Computed values

DFT-HSE06 run on ordered In0.5Al0.5P0.75Sb0.25 (space group Cm), lattice fixed to that of In2Al2As3Sb finished: calculated bandgap = 1.1 eV